Simulation summary

Crystal	System	Functional	Remark	Result
amorphous phase of In-Ga-Zn-O with 2:1:1 cation stoichiometry	In atom (bonded to 5 O; 3.66 Å from the defect) at interstitial H (charge +1; as a hydroxyl; nearest metals In at 2.6 Å, Ga at 2.6 Å, In at 2.7 Å, Ga at 2.8 Å and In at 2.8 Å)	HSE06 on r2SCAN geometries	such values missed their lab check, which had only other elements; a learned potential made the glass	quadrupole coupling C_Q of ¹¹⁵In -135 MHz
α-cristobalite SiO2(101) with 4.9 single silanols per nm²	reaction O-SiH(NMe2)2* + H2O → O-SiH(NMe2)(OH)* + HNMe2 (co-reactant's ligand exchange; following O-H* + SiH(NMe2)3 → O-SiH(NMe2)2* + HNMe2; the grafted Si is bonded to one O of the surface), 1.63 nm² cell	HSE06-D3(BJ)//r2SCAN+rVV10	r2SCAN+rVV10 missed its lab check on barriers; a higher saddle may lie on the way; other bonds change too; the by-product is still bonded	reverse barrier (from the adsorbed products) 0.49 eV
model native oxide of Mo: a-MoO<sub>3</sub>, 4.1 OH nm⁻²	reaction O-H* + MoF6 → O-MoF5* + HF, 1.46 nm² cell	r2SCAN+rVV10	not checked against measurements; one patch of a glass that a learned potential made	reaction energy (from the separated reactants to the separated products) -0.03 eV
the aqueous oxidation of the Si-Si bond of SiH(GeH3)2-SiH3 (a cluster model of SiGe) by H2O2	3 further explicit waters, etchant at 1 mol/L, an alternative to the lowest path found, multistep oxidation	LC-ωPBE-D3(BJ)/SMD//B3LYP-D4	this method missed its lab check	Gibbs energy barrier at 25 °C (largest rise from the reactants or any minimum reached first) 154.0 kJ/mol